DFT results

Within r2SCAN+rVV10, the etch step (*N)2ZrF2 + H2O(g) → (*N)ZrF2(OH) + *NH (H2O breaking the Zr-N back bond; once the site has reacted with 1 HF; Zr in place of the reacting Si atom; the site also has a dative bond to *NH; the site also has a dative bond to *NH2) on β-Si3N4(0001) with surface group densities of 6.0 nm⁻² for NH2 and 6.0 nm⁻² for NH (A_cell = 1.50 nm²) (remark: not checked against measurements) is found to have a pre-reaction adsorption energy (negative = favorable) of -0.68 eV and an energy of the product state with respect to the non-interacting reactants of -0.70 eV.

The reaction O-SiH3* + NH3 → O-SiH2(NH2)* + H2 (co-reactant's ligand exchange; following O-H* + SiH3(NiPr2) → O-SiH3* + HNiPr2; the grafted Si is bonded to one O of the surface) on alpha-cristobalite SiO2 (101) surface, single silanol coverage 4.9 /nm² (in-plane supercell area 1.63 nm²) was studied in RPBE//r2SCAN+rVV10 (remark: not checked against measurements), where its adsorption energy prior to reaction, negative for binding equals -0.40 eV, its reaction energy from separated reactants to separated products equals -0.59 eV, its energy change from separated reactants to products still adsorbed on the surface equals -0.58 eV and its E_des (product) equals -0.01 eV.

The reaction Ge2H6(g) → GeH3* + GeH3* (dissociative adsorption) at two neighbouring top atoms (bare Si and bare Si) on H-terminated Si(111) except at the reaction site (in-plane supercell area 1.15 nm²) was studied in rev-vdW-DF2//r2SCAN+rVV10 (remark: not checked against measurements), where its adsorption energy prior to reaction, negative for binding equals -0.61 eV and its overall reaction energy, from the separated reactants to the product equals -2.81 eV.

Within HSE06-D3(BJ)//r2SCAN+rVV10, the reaction SiHCl3(g) → SiHCl2* + Cl* (dissociative adsorption) at the two atoms of one dimer (bare Ge and bare Ge) on otherwise H-covered Ge(001)-2×1 (2.56 nm² cell) (remark: not checked against measurements) is found to have an adsorption energy prior to reaction, negative for binding of -0.52 eV and an overall reaction energy, from the separated reactants to the product of -1.86 eV.